| compound | case | functional | remark | result |
|---|---|---|---|---|
| gaseous SiMe3(NHMe) | name: trimethyl(methylamino)silane | G0W0@ωB97X-D3(BJ)//ωB97X-D3(BJ) | - | binding energy of occupied level 7, counted from the highest, with levels of like energy grouped 14.7 eV; binding energy of occupied level 8, counted from the highest, with levels of like energy grouped 15.5 eV; binding energy of occupied level 9, counted from the highest, with levels of like energy grouped 16.9 eV |
| gaseous IrFCl3 | name: trichlorofluoroiridium | G0W0@ωB97X-D3(BJ)//ωB97X-D3(BJ) | not checked against measurements | binding energy of occupied level 7, counted from the highest, with levels of like energy grouped 12.0 eV; binding energy of occupied level 8, counted from the highest, with levels of like energy grouped 12.3 eV; binding energy of occupied level 9, counted from the highest, with levels of like energy grouped 12.6 eV; binding energy of occupied level 10, counted from the highest, with levels of like energy grouped 12.6 eV; binding energy of occupied level 11, counted from the highest, with levels of like energy grouped 12.9 eV; binding energy of occupied level 12, counted from the highest, with levels of like energy grouped 13.0 eV |
| gaseous CoCp(CO)(CNMe) | name: carbonyl(cyclopentadienyl)(methyl isocyanide)cobalt | G0W0@ωB97X-D3(BJ)//ωB97X-D3(BJ) | not checked against measurements | binding energy of occupied level 7, counted from the highest, with levels of like energy grouped 12.4 eV; binding energy of occupied level 8, counted from the highest, with levels of like energy grouped 12.6 eV; binding energy of occupied level 9, counted from the highest, with levels of like energy grouped 12.8 eV; binding energy of occupied level 10, counted from the highest, with levels of like energy grouped 13.2 eV; binding energy of occupied level 11, counted from the highest, with levels of like energy grouped 13.8 eV; binding energy of occupied level 12, counted from the highest, with levels of like energy grouped 13.8 eV |
| gaseous Zr(CH2Ph)Cl3 | name: (benzyl)trichlorozirconium | G0W0@ωB97X-D3(BJ)//ωB97X-D3(BJ) | not checked against measurements | binding energy of occupied level 7, counted from the highest, with levels of like energy grouped 12.0 eV; binding energy of occupied level 8, counted from the highest, with levels of like energy grouped 12.2 eV; binding energy of occupied level 9, counted from the highest, with levels of like energy grouped 12.3 eV; binding energy of occupied level 10, counted from the highest, with levels of like energy grouped 12.7 eV; binding energy of occupied level 11, counted from the highest, with levels of like energy grouped 12.8 eV; binding energy of occupied level 12, counted from the highest, with levels of like energy grouped 13.1 eV |
| gaseous PI3 | name: phosphorus triiodide | G0W0@ωB97X-D3(BJ)//ωB97X-D3(BJ) | - | binding energy of occupied level 7, counted from the highest, with levels of like energy grouped 18.0 eV |
| gaseous Sn(SH)3 | name: tris(sulfanyl)tin | G0W0@ωB97X-D3(BJ)//ωB97X-D3(BJ) | not checked against measurements | binding energy of occupied level 7, counted from the highest, with levels of like energy grouped 11.5 eV; binding energy of occupied level 8, counted from the highest, with levels of like energy grouped 13.3 eV; binding energy of occupied level 9, counted from the highest, with levels of like energy grouped 13.6 eV; binding energy of occupied level 10, counted from the highest, with levels of like energy grouped 14.2 eV; binding energy of occupied level 11, counted from the highest, with levels of like energy grouped 15.7 eV; binding energy of occupied level 12, counted from the highest, with levels of like energy grouped 16.0 eV |
| gaseous VOBr2 | name: dibromooxovanadium | G0W0@ωB97X-D3(BJ)//ωB97X-D3(BJ) | not checked against measurements | binding energy of occupied level 7, counted from the highest, with levels of like energy grouped 13.0 eV; binding energy of occupied level 8, counted from the highest, with levels of like energy grouped 13.2 eV; binding energy of occupied level 9, counted from the highest, with levels of like energy grouped 14.2 eV; binding energy of occupied level 10, counted from the highest, with levels of like energy grouped 14.3 eV; binding energy of occupied level 11, counted from the highest, with levels of like energy grouped 24.3 eV; binding energy of occupied level 12, counted from the highest, with levels of like energy grouped 29.1 eV |
| gaseous MnOF2 | name: difluorooxomanganese | G0W0@ωB97X-D3(BJ)//ωB97X-D3(BJ) | not checked against measurements | binding energy of occupied level 7, counted from the highest, with levels of like energy grouped 14.9 eV; binding energy of occupied level 8, counted from the highest, with levels of like energy grouped 15.3 eV; binding energy of occupied level 9, counted from the highest, with levels of like energy grouped 16.0 eV; binding energy of occupied level 10, counted from the highest, with levels of like energy grouped 16.5 eV; binding energy of occupied level 11, counted from the highest, with levels of like energy grouped 16.5 eV; binding energy of occupied level 12, counted from the highest, with levels of like energy grouped 16.7 eV |